[optB88-vdW//rev-vdW-DF2] surface step RhCl(CO)2* + O* → RhCl(CO)* + CO2* on an Rh(111) slab carrying 6.0 preadsorbed O atoms per nm², A = 1.01 nm² (remark: the same calculation in rev-vdW-DF2 missed its lab check on clean surfaces' barriers; the layer rearranges into a higher form than its reference, and a lower one may exist; the barrier may be too low, as DFT didn't follow the whole path; the clean surface's value is doubtful): transition-state energy relative to that on the clean surface, both referenced to the gas phase = 1.27 eV
[rev-vdW-DF2] NH3(ads) → NH2(ads) + H(ads) on acetylacetonate-covered Ru(0001) (2.5 ligands/nm²), 1.59 nm² cell, acac: acetylacetonate (remark: this method missed its lab check on clean surfaces' barriers; the barrier may be too high, as the path starts above the reactants' lowest state; the clean surface's cell may differ in width): transition-state energy relative to that on the clean surface, both referenced to the gas phase = 0.30 eV
[optB88-vdW//rev-vdW-DF2] surface step MoO2Cl2* + B* → MoO2Cl* + BCl* on an Mo(110) slab carrying 23.2 preadsorbed B atoms per nm², A = 1.12 nm² (remark: the same calculation in rev-vdW-DF2 missed its lab check on clean surfaces' barriers; the barrier may be far too high, as the path may not begin at the reactant's lowest pose; it binds differently on the clean surface): transition-state energy relative to that on the clean surface, both referenced to the gas phase = 3.66 eV
[optB88-vdW//rev-vdW-DF2] the reaction Cu(acac)2* → Cu(CH3C(O)CHC(CH2)O)(acac)* + H* on Al-terminated θ-CuAl2(001) precovered with 2.7 CH3CH(CH2)CH3 per nm², 1.83 nm² cell, acac: acetylacetonate (remark: the same calculation in rev-vdW-DF2 missed its lab check on clean surfaces' barriers; the surface itself rearranges; the search may have missed a lower arrangement of the layer; the clean surface was searched harder than the layer): transition-state energy relative to that on the clean surface, both referenced to the gas phase = 0.39 eV
[optB88-vdW//rev-vdW-DF2] reaction MoF* → Mo* + F* on Si-terminated tetragonal MoSi2(112) precovered with 12.1 F per nm², A = 1.24 nm² (remark: the same calculation in rev-vdW-DF2 missed its lab check on clean surfaces' barriers; the barrier may be too high, as the path starts above the reactants' lowest state; the surface itself rearranges; the layer rearranges into a higher form than its reference, and a lower one may exist; may include a further rebuilding of the surface): transition-state energy relative to that on the clean surface, both referenced to the gas phase = 2.72 eV
[r²SCAN+rVV10//rev-vdW-DF2] reaction Ir(MeCp)(chd)* → Ir(cyclo[C(CH2)CHCHCHCH])(chd)* + H* on Ir(111) precovered with 5.6 NH per nm², 1.61 nm² cell, chd: 1,3-cyclohexadiene (remark: the same calculation in rev-vdW-DF2 missed its lab check on clean surfaces' barriers; the layer has a lower arrangement that the search missed; the barrier may be too high, as the path starts above the reactants' lowest state; the search may have missed a lower arrangement of the layer; it binds differently on the clean surface): transition-state energy relative to that on the clean surface, both referenced to the gas phase = 0.86 eV